Relaxed structures from a DFT study of a Si dangling bond (backed by two Ge and one Si) near the interface of HfO2/SiO2 on Si0.75Ge0.25(001) strained to Si

They can include metastable forms and reference structures, such as a clean host or a free molecule. Learned potentials proposed many of the starting structures, and made any amorphous part.

A reaction's end (Ge22H4Hf33O130Si100, charge -1, net moment 1 μB), relaxed in r2SCAN:
289
Lattice="10.8885 0 0 0 10.8885 0 1.0626 -0.3853 38.1647" pbc="T T T"
Si 9.186 3.637 0.122
O 8.313 8.142 0.12
Si 1.76 1.568 0.223
O 2.735 2.846 0.156
Si 9.47 9.285 0.215
Si 4.029 3.871 0.264
Si 2.003 7.073 0.299
Si 4.165 9.309 0.28
Si 7.253 6.946 0.429
Si 7.556 1.881 0.479
H 0.673 1.725 1.271
Si 0.245 8.15 1.498
Ge 2.978 -0.012 1.551
Si 8.495 0.081 1.626
Si 5.688 2.787 1.602
Ge 8.373 5.308 1.677
Si 3.062 5.527 1.653
Ge 5.631 8.12 1.665
Ge 10.588 3.034 1.904
Si 9.804 6.772 2.943
Si 4.332 1.399 2.952
Ge 1.539 4.213 2.985
Si 1.523 9.543 2.952
Ge 7.023 9.623 2.975
Si 6.914 4.123 3.116
Si 4.322 6.808 3.141
Si 9.692 1.294 3.228
Ge 2.912 2.723 4.346
Ge 8.404 8.152 4.336
Si 5.613 0.045 4.382
Si 0.194 5.515 4.436
Si 2.901 8.223 4.372
Si 0.258 -0.027 4.451
Si 8.293 2.737 4.452
Si 5.643 5.474 4.515
Si 1.574 1.369 5.811
Si 6.948 1.377 5.778
Si 4.242 4.107 5.775
Si 9.719 4.108 5.783
Si 7.032 6.835 5.824
Si 1.557 6.866 5.758
Si 9.745 9.523 5.758
Si 4.277 9.563 5.775
Ge 8.359 0.007 7.123
Si 2.958 0.051 7.167
Ge 5.576 2.724 7.154
Si 11.081 2.745 7.153
Ge 2.899 5.489 7.152
Si 8.4 5.48 7.171
Si 5.649 8.204 7.159
Ge 11.056 8.158 7.168
Si 9.731 1.372 8.52
Si 1.53 4.114 8.54
Ge 6.983 4.126 8.536
Si 4.313 6.822 8.537
Ge 1.561 9.574 8.542
Si 4.274 1.374 8.599
Si 9.713 6.805 8.597
Si 7.003 9.545 8.552
Si 5.682 0.03 9.924
Si 11.027 0.01 9.904
Ge 8.349 2.701 9.938
Si 2.935 2.806 9.898
Si 5.622 5.476 9.938
Si 11.084 5.452 9.939
Ge 2.958 8.175 9.946
Si 8.355 8.196 9.934
Si 1.541 1.405 11.129
Si 9.691 4.118 11.277
Si 1.551 6.808 11.321
Si 6.977 6.838 11.279
Si 4.367 9.562 11.282
Si 9.686 9.555 11.348
Si 6.992 1.344 11.39
Si 4.301 4.122 11.354
Ge 2.951 0.112 12.495
Ge 11.042 2.663 12.539
Si 2.967 5.538 12.698
Ge 8.325 5.48 12.679
Ge 5.672 8.193 12.742
Si 11.085 8.187 12.67
Si 8.33 -0.018 12.791
Si 5.65 2.736 12.751
Ge 1.553 4.074 13.881
Si 1.637 9.601 13.867
Si 4.279 1.333 14.067
Si 9.758 1.323 14.064
Si 6.976 4.106 14.15
Si 9.735 6.851 14.069
Si 4.226 6.914 14.183
Ge 7.027 9.527 14.344
Si 2.633 2.502 15.222
Si 10.907 5.214 15.224
Si 0.538 0.181 15.291
Si 8.702 2.976 15.313
Si 3.249 8.773 15.344
Si 5.834 5.759 15.438
Si 5.042 10.419 15.389
Si 8.244 7.834 15.616
O 1.561 1.378 15.749
O 9.806 4.107 15.811
O 7.054 6.752 15.892
H 0.781 5.825 16.334
O 3.064 3.297 16.578
O 8.16 2.206 16.658
O 11.176 10.251 16.706
H 5.279 -0.038 16.799
O 2.463 8.651 16.823
O 5.119 5.399 16.867
O 8.889 8.07 17.123
Si 1.264 9.365 17.67
Si 2.591 3.377 18.117
O 6.468 3.544 18.083
Si 7.856 2.714 18.159
O 1.065 3.97 18.238
O 10.028 5.908 18.175
Si 5.308 4.653 18.274
Si 9.779 7.499 18.357
O 11.209 8.255 18.383
O 9.223 3.461 18.662
O 2.681 1.904 18.756
O 3.819 4.221 18.794
Si 10.5 4.484 18.806
O 1.948 10.264 18.837
O 7.462 1.488 19.118
O 5.935 5.583 19.452
Si 2.057 0.753 19.681
O 9 7.74 19.796
O 11.444 1.274 20.053
O 6.661 10.068 20.145
Si 7.528 0.544 20.411
O 10.725 4.722 20.384
O 9.12 0.247 20.618
O 2.915 0.565 21.037
Si 6.379 5.184 20.96
Si 10.385 1.027 21.221
O 7.823 4.528 21.238
Si 9.19 7.985 21.388
Hf 5.993 8.792 21.468
O 5.277 4.152 21.595
O 6.375 6.653 21.674
O 7.062 1.214 21.8
O 3.244 5.75 21.827
O 10.357 8.947 21.762
Hf 9.711 4.458 21.986
O 4.142 8.223 22.047
O 10.024 2.41 22.068
O 9.316 6.573 22.242
O 7.848 8.563 22.217
O 2.844 3.135 22.327
O 1.543 7.69 22.316
Si 3.882 4.358 22.352
O 11.044 0.276 22.501
Si 3.007 7.178 22.534
O 5.393 10.265 22.735
Hf 3.139 1.026 22.945
O 11.284 4.806 23.309
Hf 0.687 9.228 23.291
Hf 7.574 6.627 23.494
O 2.58 9.947 23.451
Hf 6.574 0.843 23.69
O 4.897 1.948 23.738
O 1.585 1.807 23.898
O 3.834 4.591 24.011
O 6.462 4.999 23.981
Hf 10.429 1.533 24.121
O 8.852 4.857 24.115
O 8.402 1.973 24.167
O 3.34 7.198 24.209
O 5.874 7.606 24.206
Hf 1.839 3.82 24.336
Hf 4.434 9.187 24.287
O 11.455 7.82 24.824
Hf 10.422 6.024 24.896
O 8.722 7.444 24.949
O 10.629 10.594 24.897
Hf 5.033 5.914 25.147
O 6.213 10.141 25.052
O 3.709 0.327 25.218
Hf 7.494 3.598 25.174
O 10.992 3.065 25.422
O 1.373 5.472 25.629
O 6.573 1.664 25.703
Hf 4.532 2.188 25.876
O 2.708 3.004 26.063
O 5.579 4.003 26.093
Hf 2.149 7.309 26.174
O 3.709 8.763 26.191
O 6.694 6.263 26.485
O 3.752 6.014 26.669
O 8.594 9.763 26.684
O 9.784 5.988 26.772
Hf 6.806 -0.251 26.918
Hf 8.292 7.579 26.945
O 1.449 0.766 27.009
O 1.273 9.111 27.03
Hf 10.514 10.411 26.954
O 7.989 3.748 27.066
Hf 3.014 10.465 27.065
O 9.917 1.444 27.195
Hf 0.933 2.705 27.322
O 4.689 0.881 27.511
O 6.488 8.807 27.716
Hf 6.505 4.906 28.054
O 1.941 6.897 28.233
O 9.965 7.938 28.181
O 7.26 1.127 28.35
O 10.383 3.906 28.364
Hf 8.87 2.486 28.542
O 2.234 3.783 28.481
O 4.899 3.666 28.62
Hf 3.375 5.462 28.657
O 8.016 6.165 28.711
Hf 9.948 5.845 28.917
O 5.219 6.381 29.007
O 2.762 9.715 29.028
O 10.612 10.326 29.035
Hf 0.825 8.502 29.142
Hf 5.593 1.876 29.367
O 0.917 1.859 29.505
Hf 5.76 8.32 29.549
O 7.296 3.463 29.566
O 5.407 10.479 29.819
O 3.722 1.501 30.05
O 11.062 6.926 30.271
O 9.274 1.87 30.431
Hf 2.348 2.961 30.363
O 2.898 5.102 30.54
O 7.376 8.197 30.526
Hf 10.891 0.48 30.749
Hf 3.604 10.356 30.678
O 9.532 4.654 30.904
O 4.394 8.462 31.041
O 0.905 9.351 31.049
O 5.84 2.505 31.397
Hf 7.925 3.237 31.564
O 1.941 0.847 31.753
O 1.046 3.677 31.814
Si 10.566 4.487 32.13
Si 7.703 8.391 32.098
O 3.491 3.37 32.231
O 7.063 4.919 32.237
Hf 11.155 7.859 32.312
O 9.871 0.085 32.437
O 2.383 7.203 32.414
O 9.162 7.824 32.356
O 7.457 9.938 32.472
Hf 2.501 5.175 32.624
Si 4.824 2.595 32.676
O 7.79 1.687 32.771
O 11.228 5.803 32.781
O 3.204 9.828 32.85
O 6.487 7.58 32.908
O 4.255 1.106 33.033
Si 8.398 0.235 33.087
Si 2.741 0.466 33.143
O 4.712 5.933 33.095
Hf 4.043 7.939 33.121
O 9.75 3.572 33.227
Si 6.363 5.928 33.254
O 5.425 3.312 34.012
O 11.178 8.721 34.091
O 1.911 0.768 34.455
O 2.431 5.182 34.579
O 8.246 0.055 34.707
O 7.165 5.838 34.667
Si 9.96 3.425 34.911
O 3.399 7.596 34.967
O 11.493 2.858 35.211
O 8.73 2.507 35.374
O 9.624 4.922 35.398
O 9.24 7.47 35.39
O 3.471 2.521 35.483
Si 5.098 2.779 35.54
Si 10.739 8.136 35.529
Si 1.938 1.944 35.587
Si 8.474 6.059 35.626
Si 2.422 6.434 35.605
Si 7.784 1.226 35.727
O 6.163 1.537 35.658
O 11.803 6.966 35.863
O 5.41 3.753 36.806
O 10.809 9.209 36.772
O 1.892 1.2 37.032
O 2.837 5.869 37.068
O 7.866 5.981 37.124
O 8.109 0.783 37.226
H 5.874 9.504 37.238
O 4.046 7.901 37.958

A reaction's end (Ge22H4Hf33O130Si100, charge -1, net moment 1 μB), relaxed in HSE06:
289
Lattice="10.8885 0 0 0 10.8885 0 1.0626 -0.3853 38.1647" pbc="T T T"
O 2.84 2.756 0.089
O 8.313 8.128 0.139
Si 9.473 9.263 0.233
Si 4.041 3.852 0.255
Si 1.996 7.065 0.321
Si 4.065 9.386 0.312
Si 1.597 1.739 0.357
Si 7.203 6.982 0.432
Si 7.491 1.796 0.529
Si 9.125 3.556 0.529
Si 0.241 8.135 1.527
Ge 2.823 0.051 1.574
Si 5.666 2.77 1.639
Si 8.508 0.043 1.66
Si 3.063 5.504 1.656
Ge 5.582 8.177 1.659
Ge 0.062 2.746 1.788
Ge 8.294 5.385 1.763
Si 4.29 1.37 2.967
Ge 1.552 4.21 3.019
Si 9.807 6.783 2.984
Si 1.512 9.517 2.998
Ge 7.015 9.61 3
Si 4.33 6.797 3.135
Si 9.762 1.281 3.198
Si 6.903 4.087 3.162
Si 5.605 0.04 4.393
Ge 2.925 2.73 4.375
Si 8.342 2.707 4.434
Ge 8.4 8.149 4.366
Si 2.908 8.195 4.382
Si 0.194 5.505 4.452
Si 5.641 5.47 4.533
Si 0.255 10.836 4.486
Si 1.58 1.36 5.819
Si 6.97 1.366 5.763
Si 4.252 4.102 5.799
Si 9.726 4.091 5.789
Si 7.034 6.823 5.84
Si 1.56 6.852 5.765
Si 4.278 9.546 5.782
Si 9.74 9.513 5.788
Ge 8.351 0 7.134
Ge 5.605 2.713 7.148
Si 2.963 0.042 7.167
Si 0.2 2.728 7.155
Ge 2.899 5.479 7.162
Si 8.407 5.47 7.17
Ge 11.064 8.142 7.177
Si 5.649 8.191 7.163
Si 9.734 1.365 8.52
Si 1.532 4.102 8.543
Ge 6.993 4.12 8.539
Si 4.315 6.814 8.54
Ge 1.566 9.568 8.544
Si 4.288 1.365 8.589
Si 9.719 6.79 8.6
Si 7 9.533 8.556
Si 5.686 0.022 9.917
Si 11.026 0.002 9.896
Ge 8.355 2.691 9.936
Si 2.943 2.794 9.883
Si 11.09 5.442 9.935
Si 5.622 5.469 9.929
Ge 2.963 8.168 9.945
Si 8.357 8.182 9.924
Si 1.546 1.395 11.11
Si 4.304 4.112 11.34
Si 9.698 4.111 11.268
Si 1.555 6.799 11.313
Si 6.978 6.829 11.264
Si 9.689 9.544 11.333
Si 4.375 9.555 11.275
Si 6.994 1.333 11.382
Ge 2.955 0.105 12.476
Ge 11.049 2.651 12.521
Si 5.651 2.726 12.731
Si 2.977 5.533 12.68
Ge 8.328 5.475 12.66
Ge 5.68 8.182 12.728
Si 11.087 8.177 12.652
Si 8.334 -0.03 12.773
Si 1.639 9.592 13.844
Ge 1.559 4.069 13.857
Si 4.281 1.327 14.047
Si 9.761 1.312 14.043
Si 9.734 6.846 14.05
Si 6.978 4.101 14.122
Si 4.235 6.905 14.168
Ge 7.033 9.515 14.324
Si 2.633 2.494 15.199
Si 10.901 5.203 15.193
Si 0.544 0.174 15.263
Si 8.699 2.969 15.283
Si 3.256 8.769 15.313
Si 5.846 5.752 15.418
Si 5.047 10.411 15.357
Si 8.248 7.826 15.602
O 1.562 1.371 15.715
O 9.801 4.098 15.771
O 7.062 6.743 15.876
H 0.764 5.806 16.314
O 8.155 2.212 16.635
O 3.055 3.285 16.561
O 11.191 10.25 16.681
H 5.284 -0.055 16.769
O 5.144 5.377 16.85
O 2.479 8.656 16.798
O 8.893 8.062 17.11
Si 1.279 9.366 17.64
Si 7.866 2.71 18.137
Si 2.589 3.377 18.096
O 6.47 3.525 18.095
O 1.071 3.981 18.23
O 10.043 5.915 18.173
Si 5.315 4.639 18.259
Si 9.794 7.505 18.339
O 11.223 8.258 18.354
O 9.227 3.47 18.631
O 2.664 1.91 18.745
O 3.824 4.213 18.768
Si 10.504 4.486 18.791
O 1.956 10.264 18.814
O 7.499 1.479 19.101
O 5.932 5.568 19.443
Si 2.05 0.75 19.658
O 9.031 7.753 19.786
O 11.435 1.25 20.041
O 6.66 10.074 20.133
Si 7.529 0.545 20.399
O 10.711 4.705 20.372
O 9.114 0.239 20.638
O 2.908 0.574 21.015
Si 6.368 5.182 20.952
Si 10.386 1.019 21.217
O 7.809 4.533 21.25
Si 9.194 7.979 21.381
Hf 5.992 8.787 21.443
O 5.265 4.16 21.595
O 6.359 6.65 21.663
O 7.049 1.217 21.782
O 3.237 5.763 21.834
O 10.343 8.94 21.801
Hf 9.704 4.456 21.975
O 10.028 2.403 22.062
O 4.149 8.229 22.054
O 9.31 6.565 22.228
O 7.84 8.543 22.193
O 2.839 3.151 22.329
O 1.552 7.709 22.318
Si 3.875 4.371 22.353
O 11.053 0.277 22.497
Si 3.011 7.191 22.538
O 5.42 10.246 22.733
Hf 3.119 1.036 22.918
O 11.265 4.799 23.311
Hf 0.695 9.237 23.299
O 2.595 9.962 23.445
Hf 7.567 6.623 23.479
Hf 6.57 0.846 23.671
O 4.875 1.923 23.726
O 1.58 1.821 23.885
O 3.831 4.598 24.009
O 6.459 5.001 23.99
Hf 10.431 1.544 24.109
O 8.844 4.861 24.109
O 8.399 1.978 24.161
O 3.341 7.208 24.21
O 5.873 7.598 24.213
Hf 1.835 3.829 24.338
Hf 4.443 9.191 24.285
O 11.453 7.828 24.827
Hf 10.414 6.031 24.887
O 8.715 7.432 24.94
O 10.635 10.613 24.898
O 6.216 10.153 25.05
O 3.707 0.324 25.24
Hf 7.49 3.603 25.177
Hf 5.034 5.912 25.155
O 10.997 3.059 25.422
O 1.365 5.482 25.615
O 6.563 1.675 25.679
Hf 4.526 2.179 25.863
O 2.706 3.005 26.054
O 5.575 4.001 26.096
Hf 2.149 7.312 26.175
O 3.702 8.768 26.187
O 6.689 6.264 26.495
O 3.745 6.019 26.672
O 8.605 9.761 26.681
O 9.779 5.995 26.765
Hf 6.823 -0.247 26.91
Hf 8.296 7.573 26.942
O 1.455 0.767 27.023
O 1.277 9.116 27.038
Hf 10.524 10.423 26.954
O 7.978 3.748 27.072
Hf 3.017 10.463 27.078
O 9.926 1.45 27.21
Hf 0.933 2.705 27.325
O 4.689 0.897 27.511
O 6.497 8.826 27.724
Hf 6.505 4.913 28.062
O 1.938 6.897 28.23
O 9.97 7.928 28.183
O 7.255 1.138 28.339
O 10.381 3.91 28.361
Hf 8.868 2.494 28.545
O 2.236 3.78 28.482
O 4.904 3.682 28.638
Hf 3.375 5.463 28.659
O 8.02 6.169 28.707
Hf 9.953 5.853 28.911
O 5.212 6.397 29.008
O 2.769 9.712 29.043
O 10.618 10.322 29.032
Hf 0.826 8.503 29.143
Hf 5.591 1.878 29.367
O 0.916 1.863 29.521
O 7.295 3.46 29.573
Hf 5.762 8.334 29.556
O 5.403 10.487 29.816
O 3.724 1.506 30.057
O 11.061 6.927 30.271
O 9.263 1.863 30.429
Hf 2.35 2.966 30.368
O 2.888 5.098 30.539
O 7.373 8.212 30.537
Hf 10.888 0.478 30.748
Hf 3.608 10.366 30.692
O 9.541 4.64 30.916
O 0.891 9.349 31.049
O 4.412 8.482 31.06
O 5.848 2.492 31.407
Hf 7.925 3.234 31.568
O 1.941 0.837 31.761
O 1.059 3.677 31.828
Si 10.579 4.485 32.135
Si 7.712 8.399 32.104
O 3.507 3.379 32.224
O 7.069 4.916 32.248
Hf 11.16 7.858 32.319
O 9.876 0.092 32.44
O 2.397 7.205 32.423
O 9.171 7.834 32.352
O 7.469 9.942 32.486
Hf 2.515 5.179 32.629
Si 4.826 2.591 32.68
O 7.81 1.694 32.787
O 11.24 5.802 32.776
O 6.507 7.581 32.918
O 3.206 9.831 32.861
O 4.246 1.106 33.025
Si 8.409 0.239 33.096
O 4.732 5.946 33.105
Hf 4.053 7.945 33.135
Si 2.737 0.466 33.155
O 9.767 3.576 33.238
Si 6.379 5.932 33.26
O 5.423 3.297 34.017
O 11.173 8.709 34.102
O 1.914 0.776 34.467
O 2.446 5.197 34.582
O 8.26 0.058 34.714
O 7.185 5.835 34.669
Si 9.98 3.419 34.906
O 3.416 7.6 34.979
O 11.507 2.87 35.233
O 8.789 2.484 35.418
O 9.623 4.895 35.435
O 9.258 7.448 35.405
O 3.482 2.516 35.484
Si 10.749 8.126 35.542
Si 1.952 1.94 35.61
Si 5.106 2.775 35.552
Si 8.482 6.048 35.642
Si 2.441 6.44 35.615
Si 7.803 1.225 35.736
O 6.192 1.548 35.661
O 11.821 6.965 35.867
O 5.438 3.76 36.802
O 10.812 9.186 36.792
O 1.865 1.242 37.059
O 2.839 5.872 37.08
O 7.864 5.978 37.132
O 8.114 0.772 37.236
H 5.778 9.573 37.267
H 10.662 3.592 37.36
O 4.011 7.911 37.988

A reaction's end (Ge22H4Hf33O130Si100, charge -1, net moment 1 μB), relaxed in HSE06:
289
Lattice="10.8885 0 0 0 10.8885 0 1.0626 -0.3853 38.1647" pbc="T T T"
O 2.852 2.747 0.08
O 8.351 8.112 0.123
Si 9.469 9.291 0.21
Si 4.043 3.855 0.253
Si 2.056 7.123 0.287
Si 4.133 9.407 0.313
Si 1.616 1.723 0.359
Si 7.189 7.021 0.422
Si 7.463 1.743 0.523
Si 9.072 3.486 0.453
Si 0.315 8.245 1.447
Ge 2.85 0.043 1.573
Si 5.667 2.759 1.637
H 0.169 5.535 1.59
Si 3.061 5.511 1.642
Si 8.477 0.011 1.671
Ge 0.051 2.757 1.738
Ge 8.263 5.351 1.659
Ge 5.62 8.219 1.697
Si 10.18 6.434 2.53
Si 4.342 1.325 2.966
Ge 1.615 4.139 2.997
Si 1.53 9.54 3.004
Si 6.926 4.082 3.135
Si 4.353 6.786 3.112
Ge 7.1 9.538 3.081
Si 9.772 1.273 3.155
Ge 8.568 7.955 4.225
Si 5.657 0 4.393
Ge 2.975 2.669 4.366
Si 8.363 2.701 4.41
Si 0.253 5.451 4.411
Si 2.924 8.184 4.366
Si 5.676 5.475 4.529
Si 0.241 10.828 4.493
Si 1.561 6.843 5.736
Si 9.694 9.457 5.725
Si 1.587 1.348 5.809
Si 6.992 1.364 5.752
Si 4.272 4.091 5.772
Si 9.74 4.096 5.761
Si 7.08 6.863 5.797
Si 4.293 9.532 5.772
Ge 8.373 -0.018 7.113
Si 0.21 2.73 7.146
Ge 5.623 2.714 7.139
Ge 2.909 5.472 7.14
Si 8.406 5.473 7.148
Ge 11.061 8.148 7.144
Si 2.967 0.025 7.164
Si 5.666 8.175 7.156
Si 9.743 1.356 8.507
Si 1.547 4.097 8.533
Ge 7.015 4.113 8.529
Si 4.321 6.807 8.529
Ge 1.571 9.544 8.53
Si 7.013 9.528 8.543
Si 4.299 1.36 8.573
Si 9.731 6.786 8.579
Si 5.697 0.016 9.918
Si 11.041 -0.01 9.892
Ge 8.367 2.685 9.935
Si 2.952 2.784 9.883
Si 11.101 5.438 9.934
Si 5.636 5.457 9.926
Ge 2.965 8.156 9.944
Si 8.366 8.174 9.92
Si 1.555 1.385 11.112
Si 4.312 4.104 11.339
Si 9.708 4.103 11.268
Si 1.563 6.794 11.319
Si 6.986 6.822 11.263
Si 9.698 9.533 11.333
Si 4.376 9.551 11.27
Si 7.004 1.331 11.383
Ge 2.961 0.097 12.49
Ge 11.059 2.647 12.529
Si 5.66 2.721 12.743
Si 2.983 5.524 12.689
Ge 8.335 5.469 12.669
Ge 5.686 8.179 12.731
Si 11.094 8.17 12.665
Si 8.34 -0.037 12.78
Ge 1.567 4.062 13.869
Si 1.646 9.584 13.858
Si 4.288 1.322 14.06
Si 9.767 1.308 14.051
Si 6.984 4.096 14.134
Si 9.739 6.841 14.061
Si 4.241 6.901 14.174
Ge 7.037 9.509 14.33
Si 2.639 2.488 15.215
Si 10.909 5.198 15.207
Si 0.548 0.167 15.277
Si 8.704 2.961 15.297
Si 3.261 8.762 15.332
Si 5.848 5.748 15.432
Si 5.055 10.405 15.375
Si 8.251 7.821 15.613
O 1.569 1.363 15.725
O 9.807 4.091 15.778
O 7.066 6.737 15.887
H 0.773 5.8 16.328
O 8.159 2.203 16.645
O 3.054 3.281 16.574
O 11.194 10.243 16.692
H 5.29 -0.061 16.787
O 2.483 8.653 16.814
O 5.136 5.38 16.858
O 8.899 8.063 17.116
Si 1.281 9.363 17.657
Si 7.861 2.708 18.145
Si 2.585 3.375 18.111
O 6.465 3.524 18.082
O 1.067 3.978 18.238
O 10.043 5.913 18.175
Si 5.311 4.637 18.266
Si 9.794 7.502 18.349
O 11.224 8.253 18.364
O 9.22 3.471 18.636
O 2.662 1.907 18.757
O 3.821 4.213 18.777
Si 10.499 4.485 18.801
O 1.956 10.263 18.826
O 7.485 1.482 19.106
O 5.933 5.563 19.446
Si 2.047 0.749 19.675
O 9.024 7.752 19.788
O 11.429 1.249 20.048
O 6.651 10.074 20.134
Si 7.52 0.545 20.405
O 10.705 4.707 20.379
O 9.107 0.244 20.634
O 2.903 0.573 21.029
Si 6.362 5.183 20.96
Si 10.376 1.022 21.222
O 7.802 4.531 21.254
Si 9.185 7.982 21.384
Hf 5.982 8.792 21.451
O 5.255 4.164 21.598
O 6.354 6.655 21.663
O 7.042 1.217 21.786
O 3.227 5.764 21.835
O 10.337 8.943 21.794
Hf 9.696 4.458 21.985
O 4.137 8.23 22.044
O 10.019 2.406 22.064
O 9.301 6.568 22.229
O 7.834 8.549 22.195
O 2.83 3.151 22.335
O 1.542 7.71 22.317
Si 3.865 4.373 22.357
O 11.038 0.278 22.503
Si 3.001 7.193 22.536
O 5.406 10.253 22.735
Hf 3.112 1.038 22.935
O 11.257 4.804 23.314
Hf 0.684 9.238 23.3
O 2.582 9.96 23.448
Hf 7.559 6.63 23.483
Hf 6.56 0.851 23.677
O 4.87 1.934 23.73
O 1.567 1.824 23.888
O 3.821 4.603 24.012
O 6.451 5.009 23.99
Hf 10.42 1.545 24.117
O 8.835 4.865 24.11
O 8.388 1.983 24.162
O 3.333 7.214 24.208
O 5.864 7.606 24.209
Hf 1.824 3.833 24.344
Hf 4.431 9.195 24.288
O 11.443 7.828 24.827
Hf 10.404 6.033 24.894
O 8.706 7.437 24.945
O 10.622 10.612 24.899
O 6.203 10.159 25.052
O 3.694 0.333 25.229
Hf 7.479 3.608 25.18
Hf 5.024 5.918 25.156
O 10.986 3.065 25.426
O 1.356 5.486 25.619
O 6.554 1.68 25.682
Hf 4.517 2.187 25.867
O 2.696 3.007 26.057
O 5.564 4.007 26.093
Hf 2.14 7.317 26.176
O 3.692 8.776 26.186
O 6.678 6.27 26.495
O 3.736 6.025 26.67
O 8.59 9.766 26.682
O 9.769 5.997 26.77
Hf 6.807 -0.241 26.914
Hf 8.283 7.58 26.947
O 1.439 0.772 27.019
O 1.265 9.121 27.034
Hf 10.509 10.426 26.956
O 7.966 3.755 27.072
Hf 3.002 10.47 27.075
O 9.909 1.454 27.205
Hf 0.92 2.709 27.332
O 4.675 0.898 27.505
O 6.48 8.831 27.722
Hf 6.494 4.919 28.066
O 1.93 6.904 28.228
O 9.958 7.934 28.18
O 7.239 1.143 28.339
O 10.365 3.915 28.369
Hf 8.853 2.495 28.546
O 2.223 3.783 28.482
O 4.893 3.688 28.634
Hf 3.364 5.464 28.66
O 8.009 6.175 28.712
Hf 9.941 5.858 28.913
O 5.199 6.403 29.009
O 2.758 9.722 29.035
O 10.604 10.325 29.029
Hf 0.816 8.508 29.142
Hf 5.576 1.88 29.373
O 0.897 1.873 29.516
O 7.284 3.469 29.572
Hf 5.741 8.345 29.555
O 5.385 10.504 29.815
O 3.704 1.519 30.049
O 11.05 6.932 30.266
O 9.247 1.862 30.424
Hf 2.328 2.976 30.376
O 2.864 5.104 30.534
O 7.353 8.22 30.53
Hf 10.873 0.483 30.746
Hf 3.586 10.38 30.692
O 9.532 4.628 30.957
O 0.886 9.357 31.042
O 4.394 8.501 31.056
O 5.838 2.488 31.406
Hf 7.911 3.246 31.567
O 1.924 0.853 31.751
O 1.05 3.679 31.853
Si 7.699 8.411 32.096
O 3.505 3.396 32.215
Si 10.571 4.484 32.179
O 7.04 4.924 32.232
O 9.16 7.849 32.334
Hf 11.15 7.865 32.316
O 9.866 0.096 32.436
O 2.389 7.216 32.41
O 7.457 9.957 32.468
Hf 2.511 5.192 32.634
Si 4.815 2.598 32.68
O 7.813 1.71 32.788
O 11.234 5.817 32.784
O 6.498 7.592 32.913
O 3.178 9.848 32.858
O 4.225 1.116 33.02
Si 8.399 0.248 33.091
O 4.717 5.963 33.105
Hf 4.038 7.963 33.133
Si 2.713 0.485 33.152
O 9.779 3.596 33.308
Si 6.367 5.942 33.255
O 5.413 3.301 34.017
O 11.165 8.717 34.092
O 1.879 0.819 34.449
O 2.43 5.214 34.582
O 8.241 0.053 34.704
O 7.187 5.829 34.651
Si 9.966 3.422 34.978
O 3.392 7.626 34.965
O 11.489 2.883 35.342
O 8.772 2.465 35.446
O 9.252 7.445 35.377
O 3.47 2.528 35.487
O 9.591 4.886 35.531
Si 10.733 8.138 35.533
Si 1.945 1.941 35.636
Si 5.097 2.774 35.554
Si 2.429 6.461 35.613
Si 7.78 1.206 35.742
O 6.172 1.539 35.65
Si 8.458 6.061 35.653
O 11.81 6.985 35.871
O 5.446 3.757 36.799
O 10.779 9.217 36.763
O 1.908 1.181 37.054
O 2.861 5.906 37.065
O 7.792 6.063 37.121
O 8.065 0.717 37.235
H 5.872 9.646 37.311
O 4.171 7.879 37.921
